Formula, System, Theory, Remark, Result
clean (001) face of TiSi2 in the C54 structure, "surface Ti atom (bonded to H and 8 Si; level with the adsorbate-free surface's top heavy atom) beside reacted GeH4 (split into GeH3 (on Si and Ti) and H (on Si and Ti)), surface concentration Γ = 0.64 nm⁻²", r²SCAN+rVV10, "the thin slab distorts; the surface is metastable, as it has a lower form; other products may be lower", titanium–hydrogen bond length 1.96 Å; length of the shortest titanium–silicon bond 2.55 Å; maximum bond distance r_max(Ti–Si) 2.98 Å
pristine tungsten (110) substrate, "Ti atom (in C8H23N4Ti; bonded to H and 4 N) of reacted Ti(NMe2)4 (split into C8H23N4Ti (on W) and H (on W)), surface concentration Γ = 0.88 nm⁻²", r²SCAN+rVV10, other products may be lower, titanium–hydrogen bond length 1.88 Å; length of the shortest titanium–nitrogen bond 1.95 Å; maximum bond distance r_max(Ti–N) 2.05 Å; height above the topmost non-hydrogen atom of the adsorbate-free surface 2.7 Å
bare (100) face of TiN, "surface Ti atom (bonded to H and 5 N; 0.1 Å below the adsorbate-free surface's top heavy atom; one of 2 alike) beside intact adsorbed SiH3(NiPr2), surface concentration Γ = 0.86 nm⁻²", r²SCAN+rVV10, -, titanium–hydrogen bond length 1.95 Å; length of the shortest titanium–nitrogen bond 2.03 Å; maximum bond distance r_max(Ti–N) 2.21 Å